Formula & Symmetry & Case & Functional & Remark & Result \\
\hline
a shorted capacitor of polar (Pca21) Hf0.5Zr0.5O2 (001) between Ti-ended TiN(111) electrodes & - & 8 cation planes thick, ordered alloy, rock-salt TiN strained to fit the film, abrupt single-domain model, polarization counted from cubic fluorite, polarized from bottom to top, with one O vacancy between cation planes 2 and 3 from the bottom, on a site that is threefold in the bulk, one per 79 Å², neutral cell & spin-polarized r²SCAN+rVV10 on geometries relaxed without spin & not checked against measurements; the film became distorted at an interface & vacancy formation energy (relative to O2 at 0 K, uncorrected) 6.81 eV \\
ferroelectric NbLiO$_{3}$ & R3c & point defect Pd$_{\mathrm{Nb}}$ & G0W0 from r²SCAN + r²SCAN relaxation energies & less sure for a partly filled d or f shell; a charge may not be stable; the carriers may be the host's own; the host's gap is unsure; a doubtful quasiparticle; not converged with the cell's size; not checked against measurements & transition level above valence band (-4/-5) 5.13 eV \\